First-principles data

DFT (r2SCAN) run on m-hafnium(IV) oxide, W_Hf-Si_Hf complex, charge +1, C1 symmetry, local vibrational mode: the 2nd highest of 2, mainly a stretch of O-Si (remark: its lab check passed, but had no case like this) finished: isotopic shift Δν in the harmonic approximation (³⁰Si relative to ²⁸Si at the Si atom of the defect) = -6.9 1/cm, ¹⁶O → ¹⁸O isotope shift of the harmonic frequency for an O atom 1.66 Å from the defect Si atom = -27.1 1/cm
DFT (r2SCAN) run on wurtzite GaN (P63mc), B on Ga's site next to interstitial Li, charge +1, Cs symmetry, local vibrational mode: the 2nd highest of 9 (remark: may lie within the host's longitudinal optical band) finished: Δω_harm (⁷Li → ⁶Li at the defect) = 23.1 1/cm, ¹¹B→¹⁰B isotope shift of the harmonic frequency for the defect's B atom = 3.3 1/cm, change in harmonic vibrational frequency upon ¹⁵N labeling of one ¹⁴N located 1.79 Å from the B of the defect = -7.6 1/cm
DFT (r2SCAN) run on gallium monoarsenide, point defect Nᵢ, charge 0, C2v symmetry, local vibrational mode: the 2nd highest of 3 finished: harmonic ¹⁴N → ¹⁵N isotope shift for the defect N atom = -21.1 1/cm
DFT (r2SCAN) run on 2H-moly disulfide (P6₃/mmc, no. 194), O_S-F_S complex, 2H polytype, at the measured lattice, charge -1, Cs symmetry, local vibrational mode: the highest of 4 finished: harmonic ¹⁶O → ¹⁸O isotope shift for the defect O atom = -22.0 1/cm
DFT (r2SCAN) run on zinc blende GeSi, P_Si-B_Ge complex, an ordered alloy, charge 0, C3v symmetry, local vibrational mode: the 5th highest of 5, in a phonon gap (remark: its lab check passed, but had no case like this) finished: ¹¹B→¹⁰B isotope shift of the harmonic frequency for the defect's B atom = 1.3 1/cm
DFT (r2SCAN) run on hexagonal lanthanum sesquioxide (P3̄m1, no. 164), Oᵢ-Ge_La complex, charge -1, C1 but nearly Cs symmetry, local vibrational mode: the 4th highest of 5, mostly of atoms other than the defect's O (remark: its lab check passed, but had no case like this; the structure may be metastable in r2SCAN; the structure changed as it relaxed) finished: isotopic shift in harmonic frequency on substituting ¹⁸O for ¹⁶O at a site 2.88 Å from the defect's O = -25.8 1/cm